Simulation summary

At the AM05 level, Cu5Sn (space group R32) (on the lattice of Cu5Ge) shows a density of states within about 0.2 eV of the Fermi level of 0.265 states/eV per atom.
According to DFT-LDA, tetragonal intermetallic VRe$_2$ (space group I4/mmm, #139) has a density of states within about 0.2 eV of the Fermi level of 0.780 states/eV per atom and a mean Fermi velocity of 5.722 10⁵ m/s.
At the mBEEF level, trigonal ZrTi$_2$Se$_6$ (zirconium titanium selenide) (space group P$\bar{3}$m1, #164) (-3.6% axial strain in the [1$\bar{1}$00] direction) shows a density of states within about 0.2 eV of the Fermi level of 0.162 states/eV per atom.
According to DFT-LDA, tetragonal intermetallic RhCuGa$_2$ (space group I$\bar{4}$m2, #119) (in the CoCuGa$_2$ lattice) has a density of states within about 0.2 eV of the Fermi level of 0.220 states/eV per atom and a mean Fermi velocity of 8.450 10⁵ m/s.
According to DFT (PBEsol), tetragonal intermetallic WPd$_2$Ag (space group P4/mmm, #123) (ε$_{biax}$ = -0.75% in the (001) plane) has a density of states within about 0.2 eV of the Fermi level of 0.480 states/eV per atom, a mean Fermi velocity of 5.505 10⁵ m/s, an energy relative to the unstrained cell of 1.865 meV/atom and a mean in-plane stress, positive in tension of -2.287 GPa.
According to DFT-LDA, rhombohedral InB$_4$P$_5$ (space group R3m, #160) has a density of states within about 0.2 eV of the Fermi level of 0.187 states/eV per atom.
At the PBEsol+SOC level, trigonal Y$_3$PS$_2$ (space group P$\bar{3}$m1, #164) shows a density of states within about 0.2 eV of the Fermi level of 0.378 states/eV per atom.
According to HSE06 hybrid DFT, cubic intermetallic IrCoZnGa (space group F$\bar{4}$3m, #216) has a density of states within about 0.2 eV of the Fermi level of 0.238 states/eV per atom and a mean Fermi velocity of 9.283 10⁵ m/s.
According to DFT (PBEsol), tetragonal intermetallic MoNi$_2$Al (space group P4/mmm, #123) has a density of states within about 0.2 eV of the Fermi level of 0.768 states/eV per atom and a mean Fermi velocity of 3.865 10⁵ m/s.
At the r2SCAN+SOC level, hexagonal intermetallic ZrAuCu$_4$ (space group P6/mmm, #191) shows a density of states within about 0.2 eV of the Fermi level of 0.484 states/eV per atom.
According to BEEF-vdW, orthorhombic intermetallic LaTi$_3$ (space group Cmmm, #65) has a density of states within about 0.2 eV of the Fermi level of 1.468 states/eV per atom.
At the SCAN level, cubic V$_6$IrGe (vanadium iridium germanide) (space group Pm$\bar{3}$, #200) shows a density of states within about 0.2 eV of the Fermi level of 0.921 states/eV per atom.
According to HSE06 hybrid DFT, orthorhombic Al$_4$N$_3$Sb (space group Pmm2, #25) (in the Al$_4$N$_3$As lattice) has a density of states within about 0.2 eV of the Fermi level of 0.101 states/eV per atom.
According to HISS, monoclinic intermetallic CoNi$_3$Pd$_2$ (space group P2/m, #10) (remark: doubtful: the cell isn't fully relaxed) has a density of states within about 0.2 eV of the Fermi level of 0.251 states/eV per atom, a spin polarisation near the Fermi level of -29.99 % and a largest spin moment on one atom of 2.319 μB.
According to DFT (PBEsol), orthorhombic La$_2$InSi$_2$ (lanthanum indium silicide) (space group Immm, #71) has a density of states within about 0.2 eV of the Fermi level of 0.673 states/eV per atom, a shear modulus (Hill average) of 43.96 GPa, a Young's modulus (Hill average) of 109.5 GPa, a Drude plasma energy (mean over directions) of 3.388 eV, a resistivity times mean free path, ρλ (mean over directions) of 20.32 10⁻¹⁶ Ω m² and a Poisson's ratio (Hill average) of 0.246.
According to DFT (PBEsol), hexagonal YNiSb (yttrium nickel antimonide) (space group P6$_3$/mmc, #194) (in the YNiAs lattice) has a density of states within about 0.2 eV of the Fermi level of 0.466 states/eV per atom and a largest spin moment on one atom of 0.000 μB.